- TiGeO4 (space group #113): DFT-r2SCAN harmonic mean of the directional hole effective masses 1.638 m0
- BaSrZr2O6 (space group #25): revTPSS (remark: doubtful) harmonic mean of the directional hole effective masses 1.203 m0
- Li2TaNbO6 (space group #146), -1.5% (11-20) biaxial strain: vdW-DF-cx (remark: doubtful) harmonic mean of the directional hole effective masses 2.086 m0
- InAlN2 (space group #31): SCAN harmonic mean of the directional hole effective masses 0.499 m0
- TiO2 (space group #180): DFT-PBEsol (remark: doubtful) harmonic mean of the directional hole effective masses 1.652 m0; vs measured: TiO2 (anatase, I41/amd): hole mass 0.8 m_e
- 4H-SiC, (11-20)-plane biaxial strain: +2%, cell clamped out of plane: DFT (LDA) harmonic mean of the directional hole effective masses 0.679 m0, E(ε) − E(0) 14.37 meV per atom, avg. in-plane stress (+ = tension) 10.80 GPa; vs measured: unstrained SiC (4H, P63mc): hole mass 1 m_e (300 K)
- LiBO2 (space group P21/c), at 6 GPa: PW91 (remark: doubtful) harmonic mean of the directional hole effective masses 2.490 m0
- LaBiSc2O6 (space group #123): DFT-PBE (remark: doubtful) harmonic mean of the directional hole effective masses 1.030 m0
- SrAl2ZrO6 (space group #121), external pressure of 2.5 GPa: mBJ harmonic mean of the directional hole effective masses 1.150 m0
- Rb4SeS4 (space group P-43m): revTPSS harmonic mean of the directional hole effective masses 6.223 m0
- CrMoO6, atomically thin sheet: LDA+U harmonic mean of the directional hole effective masses 1.057 m0
- Be2Cd2Se3Te (space group #156): PBE+D3(BJ) harmonic mean of the directional hole effective masses 0.320 m0
- Pb2SnTiO6 (space group #25): DFT-r2SCAN harmonic mean of the directional hole effective masses 0.604 m0
- Mo2S3Se (space group #156), uniaxial [0001] strain of -1%: PBE+D3(BJ) harmonic mean of the directional hole effective masses 0.733 m0, E(ε) − E(0) 0.520 meV per atom, σ (uniaxial, tension positive) -0.709 GPa
- WMo3S8 (space group #25): DFT (LDA) harmonic mean of the directional hole effective masses 0.676 m0
- NbSI2, atomically thin sheet: DFT-r2SCAN (remark: doubtful) harmonic mean of the directional hole effective masses 3.191 m0
- MgHfO3 (space group #160), cell parameters taken from MgTiO3: DFT-PBE harmonic mean of the directional hole effective masses 1.549 m0
- Ba2AlNbO6 (space group P4/mmm): DFT-PBE (remark: doubtful) harmonic mean of the directional hole effective masses 1.488 m0
- LiBi2NbO6 (space group #6), (010)-plane biaxial strain: +3%, cell clamped out of plane: DFT-PBE harmonic mean of the directional hole effective masses 2.817 m0
- B4N3P (space group #8), +1.5% (001) biaxial strain: optB88-vdW harmonic mean of the directional hole effective masses 0.385 m0
- Sc2InGaN4 (space group #156): DFT-PBE harmonic mean of the directional hole effective masses 0.621 m0
- WMoS2Se2 (space group #156), (0001)-plane biaxial strain: -3.6%, cell clamped out of plane: PBE+D3(BJ) (remark: doubtful: the gap is so narrow that the bands may be inverted) harmonic mean of the directional hole effective masses 0.851 m0
- GeSiO4 (space group #150), -0.8% (0001) biaxial strain: DFT-PBE (remark: doubtful) harmonic mean of the directional hole effective masses 2.204 m0
- Cs4SeS4 (space group #215): AM05 (remark: doubtful) harmonic mean of the directional hole effective masses 6.855 m0